First-principles data

V_Se (q = 0) (site 3 of 5) in orthorhombic ordered Sn0.125Ge0.875Se0.875Te0.125 [Pmm2] (supercell size: 32 atoms, reference: pure elements) was studied in HSE (remark: doubtful: it includes the strain energy of another functional's geometry), where its formation enthalpy equals 2.15 eV.

tetragonal MnFe8 [I4/mmm] was studied in MEAM (force field), where its polycrystalline shear modulus in the Voigt-Reuss-Hill approximation equals 83.05 GPa, its VRH Young's modulus equals 213.8 GPa, its single-crystal elastic constant C11 equals 237.8 GPa, its single-crystal elastic constant C12 equals 131.8 GPa, its single-crystal elastic constant C13 equals 133.7 GPa and its single-crystal elastic constant C33 equals 233.4 GPa.